## Ti2HgIBr3 [Cm]
revTPSS results
remark: doubtful: it includes the strain energy of another functional's geometry
energy relative to the composition-weighted average of Ti2HgBr4 and Ti2HgI4 in their C2/m forms: 7.311 meV atom⁻¹